orthorhombic scandium(III) selenide (Sc2Se3) (space group Pnma); rev-vdW-DF2 (remark: doubtful: the gap is so narrow that the bands may be inverted); conduction-band effective mass 0.59 m_0
monoclinic C2H6N4Se2 (space group P2_1/c); DFT (LDA); conduction-band effective mass 3.75 m_0
monoclinic Pb4H8N2S2 (space group C2/c); r²SCAN+rVV10+SOC; conduction-band effective mass 0.67 m_0
cubic BaSrLaRuO6 (space group F-43m); DFT-HSE06 (remark: not the ground state); conduction-band effective mass 0.72 m_0
rhombohedral NaLi2Rh3Se6 (space group R-3), same cell size and shape as NaLi2Rh3S6; DFT-HSE06; conduction-band effective mass 0.45 m_0
orthorhombic C2H6Cl5SeTa (space group Cmc2_1), (001)-plane biaxial strain: -2%; rVV10 (remark: doubtful); conduction-band effective mass 4.07 m_0
tetragonal Sr4Sb2S (space group I4/mmm); DFT-PBEsol; conduction-band effective mass 0.28 m_0
triclinic C16H12O2Se9 (space group P-1), same cell size and shape as C16H12O2S9; vdW-DF3-opt2 (remark: doubtful: the cell isn't fully relaxed); conduction-band effective mass 5.64 m_0
anticotunnite lithium oxide, -1.5% [001] uniaxial strain; r²SCAN-L (remark: doubtful: the differences between the cells may be largely numerical noise or rounding); conduction-band effective mass 0.79 m_0
triclinic C7H6N4O (space group P-1); HSE06+D3(BJ) (remark: doubtful); conduction-band effective mass 4.62 m_0
tetragonal Na2SiMoN4 (space group I-4); DFT-PBEsol; conduction-band effective mass 1.51 m_0
tetragonal Y2SeO6 (space group I-42m); DFT (LDA); conduction-band effective mass 0.65 m_0
rhombohedral Cu3TaS3Te (space group R3m), -2% [1-100] uniaxial strain; DFT-HSE06; conduction-band effective mass 1.05 m_0
AgAlS2 (space group Pna21), +3% uniaxial strain along [001], other dimensions held; DFT-r2SCAN; conduction-band effective mass 0.24 m_0
Al2TaNbO8 (space group Cm), -1% biaxial strain in the (100) plane; DFT-r2SCAN; conduction-band effective mass 1.58 m_0
trigonal Cs2LiRhF6 (space group P-3m1), -1% [11-20] uniaxial strain; DFT-PBEsol (remark: doubtful); conduction-band effective mass 7.01 m_0
cubic SnSi5N8 (space group F-43m); GFN1-xTB (tight binding); conduction-band effective mass 0.42 m_0
MgAg2SnS4 (space group P-42m); DFT-HSE06; conduction-band effective mass 0.22 m_0
triclinic LiYI4 (space group P-1); rev-vdW-DF2; conduction-band effective mass 1.11 m_0
rhombohedral Sr2SeI2 (space group R-3m); DFT (LDA); conduction-band effective mass 0.68 m_0
monoclinic Pb5CdSn2S8 (space group Cm); DFT-r2SCAN; conduction-band effective mass 0.21 m_0
CsCoS2 (space group R3m); DFT-PBEsol; conduction-band effective mass 0.52 m_0
orthorhombic CdMg2SSe2 (space group Imm2); DFT-PBEsol; conduction-band effective mass 0.18 m_0
monoclinic C2H4N2NiS4 (space group P2_1/c); LDA+U; conduction-band effective mass 4.08 m_0